First-principles data

According to PBEsol, AlTe (Fm-3m) has a D(E) averaged from about 0.2 eV below to about 0.2 eV above EF of 0.437 states/eV per atom and an average electron speed at the Fermi level of 10.01 10⁵ m/s. According to r2SCAN+rVV10, IrPdMg2 (Fm-3m) has an enthalpy of formation of -0.5 eV per atom.